Calculated properties

CsCl-type CoSi(110) surface (Pm-3m, cubic), 7.8 Å thin film by DFT (PBE) => magnetic moment 0.2 μB/atom
Zr3TiPt4Si4 (Pm), neutral Si-on-Pt antisite (site 1 of 4), 24-atom cell by r²SCAN+rVV10+SOC => electronic DOS in a window of about ±0.4 eV centered on the Fermi energy 0.406 states/eV per atom
orthorhombic TlInBi2(100) surface (Pmma, orthorhombic), 7.2 Å thin film by DFT (PBEsol) (remark: doubtful) => electronic DOS in a window of about ±0.2 eV centered on the Fermi energy 0.599 states/eV per atom
rhombohedral In3Ga2P3As2(11-20) surface (R3m, rhombohedral), 4.1 Å thin film by r²SCAN+D3(BJ) (remark: doubtful: it includes the strain energy of another functional's geometry) => E_surf 0.7 J m-2
hexagonal NbSiC2 (P63mc, hexagonal) by DFT (PBE) => electronic DOS in a window of about ±0.2 eV centered on the Fermi energy 0.423 states/eV per atom
AlTaCSi (R3m), (11-20) surface, 6.1 Å film by DFT (PBEsol) => E_surf 2.1 J m-2
t-ZrO2(100) surface, 9.0 Å thin film by DFT (PBE) => valence band maximum below the vacuum level 5.1 eV
cubic BaSrScTaO6 (F-43m, cubic), Pb atom occupying a Sc lattice site, 1 in every 4 substituted by DFT (PBE) (remark: doubtful) => net spin magnetisation per cell 0.404 Bohr magnetons, highest spin moment of any atom 0.135 Bohr magnetons
orthorhombic ordered Si0.5Sn0.5 (Ama2, orthorhombic), neutral H interstitial, 48-atom cell, Sn-rich growth conditions by DFT (PBE) (remark: doubtful: it includes the strain energy of another functional's geometry) => E_form 0.5 eV
Pt2GeSi (Pmma), (100) surface, 9.9 Å film by r2SCAN meta-GGA => E_surf 0.6 J m-2
hexagonal Mn3Fe3Sb2P (P-6, hexagonal) by r2SCAN meta-GGA => electronic DOS in a window of about ±0.4 eV centered on the Fermi energy 0.549 states/eV per atom, spin polarization P close to the Fermi level -12.43 %, highest spin moment of any atom 3.452 Bohr magnetons
monoclinic HfZrP2Cl2 (Pm, monoclinic) by PBE+D3(BJ) => me* 1.00 mₑ
Si7C (P-43m), neutral C vacancy, 32-atom cell, Si-rich by revTPSS (remark: doubtful: it includes the strain energy of another functional's geometry) => E_form 3.1 eV
MnNi2Ge2 (Cmcm), (001) surface, 4.8 Å film by DFT (PBE) (remark: doubtful) => electronic DOS in a window of about ±0.2 eV centered on the Fermi energy 1.391 states/eV per atom
trigonal WVS3Se (P3m1, trigonal), Sb atom occupying a Se lattice site, 1 in every 4 substituted by PBE+D3(BJ) => electronic DOS in a window of about ±0.4 eV centered on the Fermi energy 0.387 states/eV per atom
monoclinic SrZn2N2(110) surface (P2/m, monoclinic), 10.2 Å thin film by PET-OMat-S (machine-learned potential) => E_surf 0.1 J m-2
rhombohedral BiSbSe2Te (R3m, rhombohedral), two-dimensional structure, 1-layer-thick film by r²SCAN+D4 => valence band maximum below the vacuum level 5.8 eV
triclinic LiZnPTeSe3 (P1, triclinic) by PET-OMAD-S (machine-learned potential) => V/N 26 A^3/atom
CaC2-type LaC2 by MACE-MPA-0 (machine-learned potential) => E_form -0.3 eV atom⁻¹ [measured: formation enthalpy = -17 kcal/mol (298 K)]
cubic TaOs2Al (Fm-3m, cubic), Ga atom occupying an Al lattice site, 1 in every 8 substituted by WC => electronic DOS in a window of about ±0.4 eV centered on the Fermi energy 0.072 states/eV per atom
tetragonal HfSiO4 (I41/amd, tetragonal), Sb atom occupying a Si lattice site, 1 in every 8 substituted by DFT (PBE) => net spin magnetisation per cell 1 Bohr magnetons, highest spin moment of any atom 0.133 Bohr magnetons
MgCo6P4 (P-6m2) by DFT (PBEsol) => calculated band gap 0.0 eV
CuPt-ordered GaAs0.5Sb0.5, P atom occupying an As lattice site, 1 in every 7 substituted by DFT (PBEsol) => energy of substitution 0.0 eV
orthorhombic ZnAg3 (Imm2, orthorhombic) by DFT (PBEsol) => V/N 16 A^3/atom